When tetragonal FePRu (P4/nmm) is calculated with DFT (r2SCAN), the reflectance (450 nm) is 58 %, the reflectance (550 nm) is 59 %, the reflectance (633 nm) is 56 % and the reflectance (650 nm) is 56 %.
We ran r²SCAN+rVV10 on Cs2Bi2NpS6 (C2/m) and found that its magnetic moment is 0.00 μB/atom.
When hexagonal As3Co6MgP (P-6m2) is calculated with DFT (r2SCAN), the mean Bader basin volume (Mg) is 5.6 Å³, the mean Bader basin volume (Co) is 10.9 Å³, the mean Bader basin volume (As) is 17.4 Å³ and the mean Bader basin volume (P) is 12.6 Å³.
When orthorhombic Nb2Se8TaW (Imm2) is calculated with hybrid DFT (HSE06), the theoretical band gap is 0.09 eV.
We ran DFT (r2SCAN) on tetragonal BaMgSn6 (P4/mmm) and found that its formation energy is -0.17 eV/atom.
We ran hybrid DFT (HSE06) on triclinic As2CuF12 (P-1) and found that its theoretical least direct gap is 4.86 eV.
When AuSnSe (Pnma) is calculated with r²SCAN+rVV10, the permittivity at 633 nm (ε1) is 5.7 and the permittivity at 633 nm (ε2) is 22.
We ran DFT (r2SCAN) on trigonal Ba2Fe10NiO22Sn2 (P-3m1) and found that its mean spins with what they induce (Ni) is 1.82 μB.
We ran DFT (r2SCAN) on tetragonal CrTa3 (P4/mmm) and found that its theoretical band gap is 0.00 eV.
We ran DFT (r2SCAN) on Ti2CS (P63/mmc) and found that its colour CIELAB (L*) is 73, its colour CIELAB (a*) is 2, its colour CIELAB (b*) is 12 and its colour CIELAB (C*) is 12.
We ran DFT (r2SCAN) on tetragonal Co16FeNiS16 (P4/mmm) and found that its mean Bader basin volume (Ni) is 10.6 Å³, its mean Bader basin volume (Co) is 10.4 Å³, its mean Bader basin volume (Fe) is 9.9 Å³ and its mean Bader basin volume (S) is 17.2 Å³.
We ran DFT (r2SCAN) on orthorhombic Li2O4SiZn (Pmn2_1) and found that its electron density of states mass is 0.46 m_e, its effective density of conduction states at 300 K is 7.9e+18 per cm³, its distance to the next conduction band is 2.62 eV, its hole mass is 4.8 m_e, its hole density of states mass is 6.4 m_e and its effective density of valence states at 300 K is 4.1e+20 per cm³.
We ran DFT (r2SCAN) on MgRh2ZnGa2 (P-3m1) and found that its interband ε2 (0.5 eV) is 47, its interband ε2 (0.75 eV) is 31, its interband ε2 (1 eV) is 20, its interband ε2 (1.25 eV) is 13, its interband ε2 (1.5 eV) is 9.6 and its interband ε2 (2 eV) is 11.
We ran DFT (r2SCAN) on Sr2Zn2Sn3 (Cmcm) and found that its mean Bader charge (Sr) is 1.34 e, its mean Bader charge (Zn) is -0.09 e and its mean Bader charge (Sn) is -0.83 e.
When monoclinic F8SnSr2 (Cm) is calculated with DFT (r2SCAN), the nearest neighbours (Sn–F) is 1.98 Å and the nearest neighbours (Sr–F) is 2.47 Å.
When monoclinic PaRb2S6Sb2 (C2/m) is calculated with r²SCAN+rVV10, the electron mass (at 2° from a) is 0.82 m_e, the electron mass (along b) is 1.3 m_e and the electron mass (at 2° from the normal to the ab plane) is 19 m_e.